Simulation summary

Ti3Hf3N4O6 (Cm, No. 8)
functional: DFT-PBE
calculated largest energy gap near the Fermi level: 1.974 eV
calculated E_gap (HOMO-LUMO): 1.974 eV

Al2Ge2O7(001) (C2/c, No. 15), 4.6 Å slab
functional: DFT-PBE
electron affinity (EA): 3.29 eV

Ga2Li3Ag3 (P-6m2, No. 187), Cd replacing Ag (Cd_{Ag}), 1 out of 9
functional: DFT-PBEsol
a-axis length: 5.694 Å
cell length c: 4.480 Å
mean dopant–neighbour distance over the 12 closest atoms: 2.845 Å
relative change in mean atomic volume: 1.335 %

Bi4S3Te3 (C2/m, No. 12), two-dimensional (2D) nanosheet, 1-layer slab
functional: PBE+D3(BJ)
electron affinity (EA): 4.97 eV

willemite-II Si3N4 (I-43d), Ge substituting for Si, 1 in 12
functional: PBE+D3
calculated largest energy gap near the Fermi level: 3.801 eV
calculated E_gap (HOMO-LUMO): 3.801 eV
measured: undoped Si3N4 (amorphous): band gap = 5.0 eV (approximate value)

A-type Y2O3 (P-3m1, No. 164), N replacing O (N_{O}) (6-fold site), with 11.1% nitrogen
functional: LAK
net magnetic moment of the simulation cell (spin only): 1 Bohr magnetons
largest on-site spin moment: 0.576 Bohr magnetons

Co7Ir3 (P3m1, No. 156), Ni replacing Co (Ni_{Co}) (site 6 of 7), with 4.76% nickel
functional: optB88-vdW
remark: doubtful: differences from other cells or methods may come from unequal k-meshes, smearings or other settings
net magnetic moment of the simulation cell (spin only): 33.06 Bohr magnetons

Ge2BiSb3Te8 (Pm, No. 6), two-dimensional (2D) nanosheet, 1-layer slab
functional: HSE06@PBE
calculated E_g (direct): 0.902 eV

CuI (P3m1), sheet, 1 layer
functional: DFT (LDA)
direction-averaged hole mass m_h (harmonic mean): 0.593 m0

hcp Ru (P63/mmc)
functional: revPBE
density of electronic states g(E) within roughly 0.4 eV on either side of the Fermi level: 0.849 states/eV per atom

NiFeB2 (Pmn2_1, No. 31)
functional: DFT-PBE
a-axis length: 3.074 Å
length of lattice vector b: 5.196 Å
cell length c: 3.960 Å

Pb3CdCs4Br12 (Im-3m, No. 229)
functional: PET-OMat-S (machine-learned potential)
Θ_D (elastic): 128.3 K

MoW2S3Se3 (Cm, No. 8)
functional: SevenNet-0+D3(BJ) (machine-learned potential)
frequency of the lowest Γ-point optical mode (negative values denote imaginary frequencies): 60.65 1/cm

diamond cubic Si (Fd-3m)
functional: GW (G0W0 from PBE)
calculated VBM–CBM gap: 1.07 eV
measured: band gap = 1.14 eV (diamond, 298 K)

Pb7Ba3Ge2 (C2/m, No. 12)
functional: DFT-PBE
remark: doubtful: the cell and its end members may not have kept one structure
alloy formation enthalpy from the R-3m parent compounds BaPb3 and BaGe3: 25.06 meV/atom

CoNi3H4 (Pm-3m)
functional: PET-OMat-S (machine-learned potential)
G_VRH: 58.46 GPa
Hill-averaged Young's modulus: 160.6 GPa
highest Γ-point phonon frequency of the simulation cell: 641.9 1/cm
alloy formation enthalpy from the Fm-3m parent compounds NiH and CoH: 24.75 meV/atom
Hill-averaged Poisson ratio: 0.373
isotropic aggregate V_P: 6.098 km/s